Simulation summary

Calculations on one H2 molecule in amorphous AlN (at one cell's bottleneck, in a ring of 3 Al and 3 N atoms, centred 1.74 Å from the nearest atom of the undisturbed glass, closest contact H to N 1.70 Å) with r2SCAN+rVV10 (remark: not checked against measurements; a learned potential made the glass; for the intact gas, which may also react with the glass) yield a permeation energy barrier ΔE_perm (top of the easiest pathway through the glass, with the free gas as zero) of 4.43 eV, a migration energy E_m (deepest site to the peak of the lowest-barrier path across the glass) of 3.80 eV and a zero-point contribution to the permeation barrier of 0.27 eV.